Simulation summary

| crystal | symmetry | case | functional | remark | result | measured |
|---|---|---|---|---|---|---|
| Mg5Pb | R32 | - | TPSS | doubtful | mean density of states in a window of roughly ±0.4 eV centred on E$_F$ 0.469 states/eV per atom | - |
| Mg$_2$CdZnO$_4$ | P3m1, no. 156 | point defect v$_{\mathrm{Cd}}^{×}$, calculated in a cell of 32 atoms | PW91 | - | total spin moment per cell 2 μB; maximum local spin moment 0.369 μB | - |
| Sc$_2$InN$_3$ | Immm, no. 71 | point defect Zr$_{\mathrm{Sc}}$, substitution level 1/10 | DFT (PBE) | - | calculated widest band gap in the vicinity of the Fermi level 1.087 eV; calculated energy gap between occupied and unoccupied states 0.000 eV | - |
| ZnSiN$_2$ | P2$_1$/c, no. 14 | - | r2SCAN meta-GGA | - | frequency of the highest optical mode at Γ in the computed cell 927.6 cm⁻¹ | - |
| VO | R$\bar{3}$m, no. 166 | - | DFT (PBE) | - | lattice parameter a 3.192 Å; unit-cell edge length c 6.535 Å | - |
| Sc$_3$Hf$_2$ZrFeTe$_2$ | Amm2, no. 38 | - | MACE-MPA-0 (machine-learned potential) | - | volume per atom 21.4 A^3/atom | - |
| Mg$_3$S$_2$Se | P31m, no. 157 | - | PET-MAD-S 1.6 (machine-learned potential) | - | ΔE$_f$ -1.61 eV per atom | - |
| shandite-type Co$_3$Sn$_2$S$_2$ | - | point defect Sb$_{\mathrm{Sn}}$ (8-fold site), x_Sb = 12.5% | DFT (PBE) | - | total spin moment per cell 5.001 μB; maximum local spin moment 0.450 μB | - |
| Al$_2$PSb (11$\bar{2}$0) | P3m1, no. 156 | 14.3 Å thick film | DFT-LDA | - | calculated band-gap energy 0.66 eV | - |
| zinc-blende ZnS | F-43m | - | PET-OMAD-S+D3(BJ) (machine-learned potential) | - | K$_0$ 81 GPa | bulk modulus = 76.6 GPa (β) |
| Al$_2$Ga$_3$As$_5$ | Cm, no. 8 | point defect Ti$_{\mathrm{Al}}$ (site 2 of 2), substitution level 1/6 | DFT (PBEsol) | doubtful: the moment doesn't fit the electron count, so bands are partly filled on this k-mesh | total spin moment per cell 0.806 μB; maximum local spin moment 0.648 μB | - |
| Te | - | (10$\bar{1}$1)-oriented slab, thickness t ≈ 10 Å | DFT (PBE) | - | calculated band-gap energy 0.00 eV | - |
| wurtzite HgTe | P63mc | (10-10) surface, 15.9 Å film | DFT (PBEsol) | - | E$_{vac}$ − E$_{CBM}$ 4.63 eV | HgTe (F-43m): electron affinity = 5.5 eV |
| BiSbS$_2$I$_2$ | Pmc2$_1$, no. 26 | - | DFT-LDA | doubtful: it includes the strain energy of another functional's geometry | ΔE$_f$ -0.60 eV per atom | - |
| Ta2O5 | Cmmm | (110) surface, 11.1 Å film | HSE06 hybrid DFT | - | calculated band-gap energy 3.85 eV | bulk Ta2O5 (phase not stated): band gap = 4.0 eV (approximate) |
| AlGa2P3 | Cmc21 | (100) surface, 11.6 Å film | DFT (PBE) | - | ionization potential 5.54 eV | - |
| Cd$_4$Se$_3$Te | P3m1, no. 156 | point defect v$_{\mathrm{Se}}^{×}$ (site 1 of 3), 32-atom supercell, elemental reference states | DFT (PBE) | - | formation energy E$_f$ 2.69 eV | - |
| HfTiC2 | R-3m | neutral C vacancy, 28-atom cell | DFT (PBE) | - | mean outward displacement of first-shell atoms from the defect site 0.095 Å; maximum displacement of a host atom from its unrelaxed position 0.135 Å | - |
| InGaPAs | R3m, no. 160 | point defect In$_{\mathrm{As}}^{×}$, -0.75% biaxial strain in the (0001) plane of the ordered structure, 28-atom supercell, referenced to the pure elements | PBE+D3(BJ) | doubtful: it includes the strain energy of another functional's geometry | formation energy E$_f$ 2.34 eV | - |
| WSSe | R3m, no. 160 | 2D sheet, 3 monolayers | DFT-LDA | - | energy of cleavage 0.25 J m-2 | - |
| Na$_4$MgAu | I422, no. 97 | - | DFT (PBEsol) | - | mean density of states in a window of roughly ±0.4 eV centred on E$_F$ 0.384 states/eV per atom | - |
| CsGaS2-mC16 | C2/c | neutral Cs vacancy, 32-atom cell | r2SCAN meta-GGA | doubtful | total spin moment per cell 0.979 μB | - |
| Ta$_{10}$NbV | C2/m, no. 12 | - | PET-OMAD-S (machine-learned potential) | - | transverse wave speed c$_T$ in a polycrystalline solid 1.317 km s⁻¹; Debye temperature (elastic) 172.1 K | - |
| Sr$_2$CuO$_4$ (001) | I4/mmm, no. 139 | 18.1 Å thick film | r2SCAN meta-GGA | doubtful | mean density of states in a window of roughly ±0.2 eV centred on E$_F$ 0.268 states/eV per atom | - |